Simulation summary

* CuScO (#146): r²SCAN energy relative to competing phases 101 meV atom⁻¹
* LuFe₂GeC (#63): r²SCAN energy relative to competing phases 22 meV atom⁻¹, N(EF) 0.26 per eV per atom
* alpha-antimony trioxide: r²SCAN energy relative to competing phases -57 meV atom⁻¹
* Mn₂SnBi (#62): r²SCAN (remark: with spin-orbit coupling) energy relative to competing phases 44 meV atom⁻¹
* ZnNi₂GeO₅ (#74): r2SCAN+U energy relative to competing phases 30 meV atom⁻¹
* Cs12GaGe4NbS18 (Cm): r2SCAN+rVV10 energy relative to competing phases 39 meV atom⁻¹
* Li₆Ir₂O₇ (#12): r²SCAN energy relative to competing phases 80 meV atom⁻¹
* Ba₃Sm₄O₉ (#146): r2SCANh energy relative to competing phases 28 meV atom⁻¹
* Ag₄RuO₅ (#2): r²SCAN energy relative to competing phases 13 meV atom⁻¹
* copper pyrophosphate (Cu₂P₂O₇) (#2): r2SCAN+rVV10 energy relative to competing phases 33 meV atom⁻¹
* Hg₆Ti₂VS₆ (#148): r²SCAN (remark: with spin-orbit coupling) energy relative to competing phases 59 meV atom⁻¹
* Sm₂NiGeRu₂O₁₂ (#149): r2SCAN+rVV10 energy relative to competing phases 9 meV atom⁻¹
* Zn₂Sc₂S₅ (#8): r2SCAN+rVV10 energy relative to competing phases 16 meV atom⁻¹
* TiNb4Te2S6 (P63/mmc): r²SCAN energy relative to competing phases 40 meV atom⁻¹, N(EF) 0.34 per eV per atom
* Mo₃PN₄ (#160): r2SCAN+rVV10 energy relative to competing phases 23 meV atom⁻¹, cohesive energy Ec 5.70 eV/atom, N(EF) 0.28 per eV per atom
* Ag₂TiNbS₄ (#143): r2SCAN+rVV10 energy relative to competing phases 17 meV atom⁻¹, N(EF) 0.28 per eV per atom
* Cr₃Mo₃N₅ (#8): r²SCAN energy relative to competing phases 30 meV atom⁻¹, N(EF) 0.29 per eV per atom
* Sc₃B₄C (#12): r²SCAN energy relative to competing phases 39 meV atom⁻¹
* Hf₃PtC₂ (#12): r²SCAN energy relative to competing phases 80 meV atom⁻¹, N(EF) 0.31 per eV per atom
* YCuAlP (#115): r2SCAN+rVV10 energy relative to competing phases 38 meV atom⁻¹, N(EF) 0.15 per eV per atom
* Li₂TaO₃ (#7): r²SCAN energy relative to competing phases 20 meV atom⁻¹
* BaBiCuF₇ (#14): r²SCAN energy relative to competing phases 16 meV atom⁻¹
* ZnGa₂O₂ (#14): r²SCAN energy relative to competing phases 39 meV atom⁻¹, cohesive energy Ec 3.94 eV/atom
* silver antimonate (AgSbO₃) (#12): r²SCAN energy relative to competing phases 10 meV atom⁻¹